{"formula": "LaFeCoB2", "sg": "I-4m2", "case": "point defect Fe_Co[0], vs. pure elements, 25 atoms/cell", "xc": "PET-OMat-S (machine-learned potential)", "E_f [eV]": 0.36}